First-principles data

Task: estimate the PET-OMAD-S (machine-learned potential) result for VAgZn2 [P4/mmm].
Answer: formation energy per atom -0.01 eV per atom

Task: estimate the r²SCAN+rVV10 result for MoPt6Zn [P4/mmm].
Answer: formation energy per atom -0.36 eV per atom

Q: What does SCAN give for Cd6Hg2Se5Te3 [P3m1] (remark: doubtful: it includes the strain energy of another functional's geometry)?
A: The formation energy per atom is -0.49 eV per atom.

Task: estimate the RPA@r²SCAN result for MgCo2P2 [I4/mmm].
Answer: formation energy per atom -0.51 eV per atom

Q: What does PET-OMat-S (machine-learned potential) give for SrCaCu2Si2 [P4mm]?
A: The formation energy per atom is -0.35 eV per atom.

Task: estimate the PET-OMat-S (machine-learned potential) result for SrPdZn3 [I4mm].
Answer: formation energy per atom -0.40 eV per atom

Q: What does LDA give for MgCu2SiOTe3 [Cm]?
A: The formation energy per atom is -0.57 eV per atom.

Q: What does revTPSS give for ZrTiIr [Imma] (remark: doubtful: it includes the strain energy of another functional's geometry)?
A: The formation energy per atom is -0.76 eV per atom.

Task: estimate the LDA result for WSiC2 [R3m] (remark: doubtful: it includes the strain energy of another functional's geometry).
Answer: formation energy per atom 0.33 eV per atom

Q: What does rev-vdW-DF2 give for CaPdZn [Imma] (remark: doubtful: it includes the strain energy of another functional's geometry)?
A: The formation energy per atom is -0.61 eV per atom.

Q: What does PBEsol give for NiAu7 [Fm-3m]?
A: The formation energy per atom is 0.05 eV per atom.

Q: What does TM give for In6As2PSb3 [C2/m] (remark: doubtful: it includes the strain energy of another functional's geometry)?
A: The formation energy per atom is -0.03 eV per atom.